{"compound": "In4GaP4Sb", "space_group": "Imm2", "method": "PBEsol", "remark": "without LO-TO splitting", "highest zone-center phonon frequency [cm-1]": 325}
{"compound": "cubic Co₄Fe₄Ga₄NbTa₃", "space_group": "#215", "system": "at 6 GPa", "method": "BEEF-vdW", "net magnetic moment [μB/atom]": 0.3}
{"compound": "TiRuRhAl", "space_group": "F-43m", "system": "+2.4% biaxial strain in the (110) plane", "method": "PET-MAD-S 1.6 (machine-learned potential)", "volume [Å³/atom]": 14}
{"compound": "tetragonal O₆Pb₂ScTa", "space_group": "#123", "system": "at 4 GPa", "method": "vdW-DF-cx", "remark": "doubtful", "hole mass (harmonic mean over directions) [m_e]": 0.473}
{"compound": "Al7N5P2", "space_group": "I-4m2", "method": "HSE06", "calculated band gap [eV]": 0.0}
{"compound": "tetragonal Cr₂HfRu₂Ti₂Zr", "space_group": "#115", "method": "r2SCAN", "remark": "doubtful", "density of states within about 0.2 eV of the Fermi level [states/eV per atom]": 0.749, "spin polarisation near the Fermi level [%]": -76.90, "shear modulus (Hill average) [GPa]": 75.11, "Young's modulus (Hill average) [GPa]": 193.5, "elastic constant C11 [GPa]": 249.1, "elastic constant C12 [GPa]": 109.4}
{"compound": "trigonal AlIn₂N₂Sb", "space_group": "#156", "method": "r2SCAN", "formation energy [eV/atom]": -0.2}
{"compound": "monoclinic Cr₂Cu₂S₅Sr₂Te", "space_group": "#6", "method": "LDA", "largest spin moment on one atom [μB]": 2.767}
{"compound": "C17H15PO4", "space_group": "P1", "method": "rVV10", "remark": "doubtful: the cell isn't fully relaxed", "volume [Å³/atom]": 9}
{"compound": "orthorhombic PtSiTa", "space_group": "#63", "method": "PBEsol", "formation energy [eV/atom]": -0.6}
{"compound": "Re3Ir", "space_group": "Pm-3m", "system": "on the lattice of Mn3Ir", "method": "HSE06", "density of states within about 0.2 eV of the Fermi level [states/eV per atom]": 0.581, "mean Fermi velocity [10⁵ m/s]": 6.860}
{"compound": "rhombohedral Ag₃AsO₄", "space_group": "#161", "system": "-1% uniaxial strain along [11-20]", "method": "r2SCAN", "energy relative to the unstrained cell [meV/atom]": 0.151, "uniaxial stress, positive in tension [GPa]": -0.284}
{"compound": "rhombohedral Ni₂Se₃", "space_group": "#148", "method": "PET-MAD-S 1.6 (machine-learned potential)", "volume [Å³/atom]": 17}
{"compound": "rhombohedral Cu₂Rh₇Sr₃", "space_group": "#166", "method": "PET-OMat-S (machine-learned potential)", "bulk modulus [GPa]": 112}
{"compound": "SrCdH4F8", "space_group": "F222", "method": "r2SCAN", "mean electron effective mass [m_e]": 0.62}
{"compound": "monoclinic Hg₄PbS₃Se₂", "space_group": "#12", "method": "r2SCAN", "calculated band gap [eV]": 0.0}